Calculated properties

PBEsol on r²SCAN+rVV10 geometries predicts that a polar o-phase (Pca21) Hf0.5Zr0.5O2 (010) film with 8 layers of metal ions and vacuum on both sides (polar axis c, Hf and Zr in alternate planes, with 2 H2O taken up on each face per 27 Å² cell) (remark: the same calculation in r2SCAN+rVV10 missed its lab check) has a surface energy (mean of both faces, relative to the crystal and free H2O at 0 K) of -0.19 J/m² and an energy change from the bare film (per H2O taken up, negative if favorable) of -1.652 eV.

r²SCAN ΔSCF on r²SCAN+rVV10 geometries predicts that a surface Ga atom (bonded to 3 O, and to O of the adsorbate; 0.2 Å below the adsorbate-free surface's top heavy atom) beside intact adsorbed MoO2Cl2 on bare (010) β-Ga2O3 (coverage 0.73 per nm²) (remark: its lab check passed, but had no case like this; the surface is metastable, as it has a lower form; its calibration, in a metal, may not carry over; at best metastable, as a reacted form is lower) has a core-level Ga 2p3/2 binding energy (from the vacuum level of the adsorbate-free surface, calibrated to one measured line) of 1122.72 eV.

r²SCAN+rVV10 predicts that the etch step (*NH)(*O)Si(OH)2 + H2O(g) → (*NH)Si(OH)3 + *OH (H2O breaking the Si-O back bond, with a neighbouring group of the surface as the proton's relay; once the site has reacted with 1 H2O) on a-Si2N2O (1.7 NH2 nm⁻², 3.4 OH nm⁻², 3.4 NH nm⁻²) (at the Si that starts bonded to O at 1.62, O at 1.63, O at 1.66 and N at 1.71 Å, whose 1.66 Å bond breaks, 1.18 nm² cell) (remark: one patch of a glass that a learned potential made; one site of one small amorphous model; the surface is metastable, as it has a lower form) has a zero-point correction to the activation barrier (from the adsorbed state) of -0.04 eV, a zero-point correction to the transition-state energy (relative to the separated reactants) of 0.05 eV and a zero-point correction to the adsorption energy before reaction of 0.09 eV.

ωB97M-V/SMD//B3LYP-D4 with 12 explicit outer waters predicts that the aqueous conversion of [Zr(OH)4(H2O)2] and C6H15NO3 into [Zr(C6H12NO3)(OH)(H2O)] with elimination of 4 H2O (ligand, in any protonation state: triethanolamine) (remark: not checked against measurements, and ωB97M-V/SMD's mean absolute error on binding constants is 2.5 log units) has a log10 of the equilibrium constant at 25 °C of 4.3 and a standard Gibbs energy of reaction at 25 °C of -24.4 kJ/mol.

PBEsol ΔSCF on HSE06 geometries gives an added S atom (bonded to 1 Si at 2.05 Å; 0.6 Å into the amorphous SiO2 from the interface) at a Si dangling bond (backed by three Si, a model of the Pb1 centre) with added S (charge -1; at the interface) in a stack of SiO2 on (001)-oriented Si (remark: atoms' shifts narrowly missed their lab check; one small model of the interface) a core-level S 2p3/2 binding energy (from the valence band maximum of Si, calibrated to one measured line) of 159.54 eV.

DD-PBE0 on HSE06 geometries predicts that a gallium-for-germanium substitution complexed with a gallium-for-germanium substitution in rutile GeO2 (charge 0, spin 1, about Cs symmetry, nucleus: Ga with 6 O at 1.89 to 2.06 Å, part of the defect, 2.06 Å from the atom with the most spin) (remark: the isotropic part lacks core polarization) has an isotropic ⁶⁹Ga hyperfine coupling a of -18.9 MHz and an axial ⁶⁹Ga hyperfine coupling b (A∥ = a + 2b) of 0.18 MHz.

r2SCAN predicts that a chlorine-for-oxygen substitution complexed with a fluorine-for-oxygen substitution in alpha-Al2O3 (in its lowest form at each charge) (remark: the pair may not be bound; its two charges lie on unlike sites or axes; not checked against measurements) has a transition level above valence band (+2/0) of 6.03 eV, a pressure coefficient of the transition level's height above the valence band (+2/0) of 10 meV/GPa and a pressure coefficient of the transition level's depth below the conduction band (+2/0) of 40 meV/GPa.

harmonic transition-state theory on optB88-vdW//rev-vdW-DF2 predicts that H abstraction from adsorbed Mo((CH3)3CN)2(N(CH3)2)2, giving Mo((CH3)3CN)2(CH3NCH2)(N(CH3)2)* and H*, on Mo(110) at a CO precoverage of 4.6 nm⁻² (1.75 nm² cell) (remark: the same calculation in rev-vdW-DF2 missed its lab check on clean surfaces' barriers; any barrier to entering the layer is left out; may be too fast, as any rise to the separated fragments isn't counted) has a log10 of the reaction probability per collision from the gas (300 °C, if the layer doesn't block it) of 0.0.

r2SCAN predicts that Al on Zn's site next to Na on Zn's site in wurtzite ZnO (space group P63mc) (charge 0, C1 symmetry, local vibrational mode: the 6th highest of 7, in a phonon gap) has an angle of the motion from the c axis (for the defect's Al) of 83 degrees.

RPBE//rev-vdW-DF2 gives *CH3N(CH3)CH2CH → *CH3N(CH3)CHCH + *H on NiAl(100) (Al-terminated) (remark: not checked against measurements) a reaction energy (each species adsorbed separately) of -0.29 eV.

HSE06 gives near-interfacial O_i defect in an a-Al2O3/a-InGaZnO4 stack (0.5 Å into the amorphous InGaZnO4 from interface 2, bonded to 1 O + 1 Zn at charge +2, bonded to 1 Al + 2 In + 1 Zn at charge -2) (remark: one site in one model; includes a wider rearrangement of the stack; not converged with the cell's size; its depth differs with its charge; this method missed its lab check; includes rebonding) a mass-weighted displacement ΔQ between the charge states (+1/-2) of 25.7 amu^½ Å.

ωB97M-V/SMD//B3LYP-D4 predicts that the aqueous oxidation of the Ge-Ge bond of Ge(OH)F2-GeH3 (a cluster model of germanium) by peracetic acid (3 further explicit waters, etchant at 1 mol/L, multistep oxidation) (remark: this method missed its lab check; B3LYP-D4 and ωB97M-V disagree, so the saddle may be misplaced; ωB97M-V's barriers for Ge and SiGe are far above those from measured etch rates) has a gas-phase electronic part of the Gibbs energy barrier at 25 °C of 38.7 kJ/mol, a continuum solvation part of the Gibbs energy barrier at 25 °C of -0.4 kJ/mol, a zero-point part of the Gibbs energy barrier at 25 °C of 1.4 kJ/mol, a thermal enthalpy part of the Gibbs energy barrier at 25 °C of -1.4 kJ/mol and an entropic (-TΔS) part of the Gibbs energy barrier at 25 °C of 56.3 kJ/mol.